First-principles data

S1 Se3 Si2, sheet by GGA-PBEsol => ionization potential (IP) 6.05 eV
S1 Se1 Sn1 (C2/m, #12), sheet, 2 ML by PBE+D3(BJ) => ionization potential (IP) 6.14 eV
Cd1 Sb1(0 0 1) slab (Pbca, #61), thickness t = 4.3 Å by r²SCAN => ionization potential (IP) 4.57 eV
As3 Ga1 In2(1 0 0) slab (I-4m2, #119), thickness t = 4.2 Å by PBE+D3(BJ) => ionization potential (IP) 5.01 eV
Cd1 Mg1 S2(11-20) slab (P3m1, #156), thickness t = 8.1 Å by HSE06@PBE => ionization potential (IP) 7.01 eV
Sb1 Sc1 Se2 Te1 (R3m, #160), sheet, 1-layer-thick film by r²SCAN (remark: doubtful) => ionization potential (IP) 5.91 eV
Nb1 O5 Ta1(0 1 0) slab (Cm, #8), thickness t = 7.7 Å by r²SCAN => ionization potential (IP) 6.80 eV
N2 Si1 Zn1(11-20) slab (R3m, #160), thickness t = 6.1 Å by GGA-PBEsol => ionization potential (IP) 5.70 eV